Computed values

m-hafnium(IV) oxide, In dopant on a Hf site neighboring a Cu interstitial defect (In(Hf)–Cu(i)), charge -1, spin 1/2, about C1 symmetry, nucleus: Cu with 3 O at 1.96 to 2.27 Å, 1 In at 2.58 Å and 3 Hf at 2.58 to 2.76 Å, part of the defect and with the most spin by PBEsol on HSE06 geometries (remark: transition-metal guests' couplings missed their lab check; this charge is never the stable one) → ⁶³Cu isotropic hyperfine constant 1965 MHz, dipolar ⁶³Cu hyperfine coupling A_dip (A∥ = A_iso + 2A_dip) 37.1 MHz
amorphous Ga2O3 (a-Ga2O3), O atom (bonded to 3 Ga; 3.17 Å from the defect) at an O vacancy (charge +2; the missing O was bonded to 4 Ga; nearest metals Ga at 2.0 Å, Ga at 2.1 Å, Ga at 2.5 Å, Ga at 2.7 Å and Ga at 3.1 Å) by LAK on r2SCAN geometries (remark: such values missed their lab check; a learned potential made the glass) → ¹⁷O quadrupole coupling C_Q (eQV_zz/h) 4.91 MHz
monoclinic (P21/c) ZrO2 with Sn on 6.25% of the cation sites, clamped to the polar phase's (111) plane at 0% biaxial strain, in its own lowest orientation, one quasi-random Zr30Sn2O64 cell by r2SCAN+rVV10 (remark: not checked against measurements; the monoclinic phase is strongly distorted) → total energy relative to the ferroelectric orthorhombic (Pca2_1) film 31.1 meV per formula unit
amorphous Ga-Zn oxide (Ga:Zn = 2:1), O atom (neighbours Zn at 1.87 Å (which has 4 O), Ga at 1.88 Å (5 O), Zn at 1.95 Å (4 O)), defect-free, quenched sample 8, 1 eV broadening, energy scale calibrated to ZnO's measured peak by r2SCAN with a full core hole (remark: not checked against measurements; a learned potential made the glass) → X-ray absorption cross-section σ at O K-edge peak 1 of 3 1.16 Mb, O K-edge XANES peak height (absolute cross section, 2nd of 3 peaks) 0.64 Mb, σ_peak (O K-edge XAS, peak 3 of 3) 0.39 Mb
gaseous Ti(OEt)3, name: triethoxotitanium by binary-encounter-Bethe (BEB) theory on G0W0 levels//ωB97X-D3(BJ) (remark: not checked against measurements) → σ_ion (total, electron impact, 8 eV) 0.0707 Å², σ_ion (total, electron impact, 10 eV) 0.236 Å², σ_ion (total, electron impact, 12 eV) 1.21 Å², σ_ion (total, electron impact, 15 eV) 3.69 Å², σ_ion (total, electron impact, 20 eV) 9.51 Å², σ_ion (total, electron impact, 30 eV) 18.1 Å²
amorphous In2O3 (a-In2O3), O atom (of a hydroxyl; neighbours In at 2.19 Å (which has 6 O), In at 2.27 Å (6 O), In at 2.29 Å (5 O); H at 0.973 Å; 0.97 Å from the defect) at interstitial H (charge -1; as a hydroxyl; nearest metals In at 2.6 Å, In at 2.7 Å, In at 2.7 Å, In at 2.9 Å and In at 3.5 Å) by r²SCAN (remark: such values missed their lab check; a learned potential made the glass; it may ionize in a larger cell; metals trap two of the electrons, and in HSE06 such forms are almost never as stable as charge +1; includes a lasting rearrangement of the glass) → ¹⁷O quadrupole coupling C_Q (eQV_zz/h) -5.70 MHz, quadrupole asymmetry parameter η 0.19
bare (111)-oriented iridium surface, ordered monolayer of the phosphonic acid C6H6F9O3P (R-PO(OH)2 → RPO3H* + ½ H2, R = 1H,1H,2H,2H-perfluorohexyl), molecules packed at 2.24 per nm², 1 to a cell by rev-vdW-DF2 (remark: this kind of calculation missed its lab check) → ML thickness (top atom of uncoated substrate to top atom of film, leaving out H) 8.5 Å
Sn replacing one Ge atom in isolated 1L puckered GeS by HSE06 (remark: the defect holds the carrier little better than the perfect sheet does; such values missed their lab check) → transition level ε(-1/0) measured down from the CBM -0.24 eV, transition level ε(-2/-1) measured down from the CBM -0.54 eV
gaseous SiMe3(OiPr), name: isopropoxytrimethylsilane by binary-encounter-Bethe (BEB) theory on G0W0 levels//ωB97X-D3(BJ) (remark: not checked against measurements) → electron energy at the peak of the ionisation cross section 74 eV
SiH2I2* → SiHI2* + H* on Si/Ti-terminated Ti5Si3(0001) by optB88-vdW//rev-vdW-DF2 (remark: not checked against measurements; the program warned about an electronic state; an adsorbate has partly split) → reaction energy at infinite separation of the adsorbed species -1.23 eV
Ge(111), with one H on each top Ge atom, etch step (*Ge)3Ge(CH3) + H2O(g) → (*Ge)2Ge(CH3)(OH) + *GeH (H2O breaking the Ge-Ge back bond), 1.25 nm² cell by rev-vdW-DF2//r2SCAN+rVV10 (remark: r2SCAN+rVV10 missed its lab check on barriers) → reaction barrier measured from the adsorbed initial state 2.05 eV, ETS (relative to separated reactants) 1.94 eV, back-reaction barrier 0.95 eV, overall energy barrier (largest rise from any state to a later one) 2.05 eV
clean (10-10)-oriented GaN surface, F atom (in F5W; bonded to W, and to Ga of the surface) of the adsorbed product of the step WF6 → WF5* + F*, surface concentration Γ = 1.01 nm⁻² by r2SCAN on r2SCAN+rVV10 geometries (remark: the product may have lower forms) → Bader effective charge of fluorine in the ground state -0.71 e, net Bader charge of the core-ionized fluorine atom, core-hole charge included -0.02 e, Bader electrons gained by the adsorbate upon core-hole creation (overestimates the charge transfer) 0.25